According to r²SCAN, Pt3Rh3Ru2 (Immm) has an absorptive part of the interband relative permittivity at 0.5 eV of 275, an absorptive part of the interband relative permittivity at 0.75 eV of 162, an absorptive part of the interband relative permittivity at 1 eV of 79, an absorptive part of the interband relative permittivity at 1.25 eV of 54, an absorptive part of the interband relative permittivity at 1.5 eV of 41 and an absorptive part of the interband relative permittivity at 2 eV of 30. According to r²SCAN, LaGa5 (I4/mmm) has an absorptive part of the interband relative permittivity at 3 eV of 22 and an absorptive part of the interband relative permittivity at 5 eV of 6.9. According to r²SCAN, In5Ag5Sr2 (Pmmm) has an absorptive part of the interband relative permittivity at 0.5 eV of 61, an absorptive part of the interband relative permittivity at 0.75 eV of 34, an absorptive part of the interband relative permittivity at 1 eV of 21, an absorptive part of the interband relative permittivity at 1.25 eV of 23, an absorptive part of the interband relative permittivity at 1.5 eV of 20 and an absorptive part of the interband relative permittivity at 2 eV of 20. According to r²SCAN, Cu8Ni4Y (I4/mmm) has an absorptive part of the interband relative permittivity at 0.5 eV of 115, an absorptive part of the interband relative permittivity at 0.75 eV of 60, an absorptive part of the interband relative permittivity at 1 eV of 32, an absorptive part of the interband relative permittivity at 1.25 eV of 26, an absorptive part of the interband relative permittivity at 1.5 eV of 23 and an absorptive part of the interband relative permittivity at 2 eV of 19. At the r²SCAN level, Au10Zn2Bi (Fmmm) shows an absorptive part of the interband relative permittivity at 0.5 eV of 96, an absorptive part of the interband relative permittivity at 0.75 eV of 79, an absorptive part of the interband relative permittivity at 1 eV of 46, an absorptive part of the interband relative permittivity at 1.25 eV of 30, an absorptive part of the interband relative permittivity at 1.5 eV of 21 and an absorptive part of the interband relative permittivity at 2 eV of 15. According to r²SCAN, Ba3Ag9Al2 (Immm) has an absorptive part of the interband relative permittivity at 0.5 eV of 66, an absorptive part of the interband relative permittivity at 0.75 eV of 47, an absorptive part of the interband relative permittivity at 1 eV of 34, an absorptive part of the interband relative permittivity at 1.25 eV of 23, an absorptive part of the interband relative permittivity at 1.5 eV of 18 and an absorptive part of the interband relative permittivity at 2 eV of 11. According to r²SCAN, AuY3O (Cmcm) has an absorptive part of the interband relative permittivity at 3 eV of 5.7 and an absorptive part of the interband relative permittivity at 5 eV of 5.3. At the r²SCAN level, HfPSe (Immm) shows an absorptive part of the interband relative permittivity at 0.5 eV of 27, an absorptive part of the interband relative permittivity at 0.75 eV of 16, an absorptive part of the interband relative permittivity at 1 eV of 9.1, an absorptive part of the interband relative permittivity at 1.25 eV of 6.1, an absorptive part of the interband relative permittivity at 1.5 eV of 5.2 and an absorptive part of the interband relative permittivity at 2 eV of 5.7. According to r²SCAN, NiSrP (P63/mmc) has an absorptive part of the interband relative permittivity at 0.5 eV of 0.85, an absorptive part of the interband relative permittivity at 0.75 eV of 29, an absorptive part of the interband relative permittivity at 1 eV of 19, an absorptive part of the interband relative permittivity at 1.25 eV of 11, an absorptive part of the interband relative permittivity at 1.5 eV of 7.0 and an absorptive part of the interband relative permittivity at 2 eV of 6.5. According to r²SCAN, Sn2Co3Y (P6/mmm) has an absorptive part of the interband relative permittivity at 3 eV of 10 and an absorptive part of the interband relative permittivity at 5 eV of 8.5. According to r²SCAN, Y3Ni2 (R-3) has an absorptive part of the interband relative permittivity at 3 eV of 12 and an absorptive part of the interband relative permittivity at 5 eV of 4.1. At the r²SCAN level, Ga4Zn4Y3 (Immm) shows an absorptive part of the interband relative permittivity at 0.5 eV of 28, an absorptive part of the interband relative permittivity at 0.75 eV of 24, an absorptive part of the interband relative permittivity at 1 eV of 28, an absorptive part of the interband relative permittivity at 1.25 eV of 33, an absorptive part of the interband relative permittivity at 1.5 eV of 29 and an absorptive part of the interband relative permittivity at 2 eV of 26. According to r²SCAN, inverse Heusler RuFe2Ge has an absorptive part of the interband relative permittivity at 3 eV of 19 and an absorptive part of the interband relative permittivity at 5 eV of 8.7. According to r²SCAN, ZrInS2 (P-3m1) has an absorptive part of the interband relative permittivity at 0.5 eV of 19, an absorptive part of the interband relative permittivity at 0.75 eV of 16, an absorptive part of the interband relative permittivity at 1 eV of 11, an absorptive part of the interband relative permittivity at 1.25 eV of 8.4, an absorptive part of the interband relative permittivity at 1.5 eV of 9.4 and an absorptive part of the interband relative permittivity at 2 eV of 2.0. At the r²SCAN level, Ir2FeAl (P4/mmm) shows an absorptive part of the interband relative permittivity at 3 eV of 22 and an absorptive part of the interband relative permittivity at 5 eV of 8.6. At the r²SCAN level, A15 V3Sb (Pm-3n) shows an absorptive part of the interband relative permittivity at 0.5 eV of 80, an absorptive part of the interband relative permittivity at 0.75 eV of 46, an absorptive part of the interband relative permittivity at 1 eV of 39, an absorptive part of the interband relative permittivity at 1.25 eV of 45, an absorptive part of the interband relative permittivity at 1.5 eV of 38 and an absorptive part of the interband relative permittivity at 2 eV of 32.